| crystal | symmetry | case | method | remark | substitution energy [eV] |
|---|---|---|---|---|---|
| Mn2Pt9Sn | P4/mmm | V substituting for Mn, 1 in 4 | DFT (r2SCAN) | - | -0.31 |
| cubic LaCu₄Ga intermetallic | F4̄3m | Au incorporated on the Cu sublattice (Au_Cu), 1 in 16 | optPBE-vdW | - | -0.50 |
| tetragonal Ga₄NPAs₂ | I4̄2m | Al incorporated on the Ga sublattice (Al_Ga), 1 in 16 | r2SCAN+rVV10 | - | -0.72 |
| monoclinic scandium palladium germanide (Sc₂Pd₂Ge) | C2/c | Cu incorporated on the Pd sublattice (Cu_Pd), 1 in 12 | DFT (r2SCAN) | - | 1.01 |
| ZnWN2 | P63mc | Bi substituting for W, 1 in 8 | PET-OMat-S (machine-learned potential) | - | 8.19 |
| trigonal Ga₃P₂As | P3m1 | Sn incorporated on the Ga sublattice (Sn_Ga) (site 2 of 6), 1 in 24 | hybrid DFT (HSE06) | doubtful: it includes the strain energy of another functional's geometry | 2.02 |
| NiSi2 | Fm-3m | Bi substituting for Ni, 1 in 16 | DFT (LDA) | doubtful: it includes the strain energy of another functional's geometry | 6.43 |
| 4Hb-tantalum(IV) selenide | - | N incorporated on the Se sublattice (N_Se) (site 1 of 2), 1 in 24 | DFT (LDA) | doubtful: it includes the strain energy of another functional's geometry | -0.66 |
| chalcopyrite CuBS₂ | - | Pt incorporated on the B sublattice (Pt_B), 1 in 8 | DFT (r2SCAN) | - | 1.87 |
| monoclinic copper iridium sulfide (CuIrS₂) | P2₁/m | Ti incorporated on the Ir sublattice (Ti_Ir), 1 in 8 | r2SCAN+D3(BJ)-ATM | - | -2.27 |
| 2H-CuAlO2 | P63/mmc | Tl substituting for Al, 1 in 18 | DFT-PBEsol | - | 7.96 |
| orthorhombic ordered Hg₀.₂₅Zn₀.₇₅Te | Pmn2₁ | Bi incorporated on the Te sublattice (Bi_Te) (site 1 of 3), 1 in 16 | hybrid DFT (HSE06) | doubtful: it includes the strain energy of another functional's geometry | 2.24 |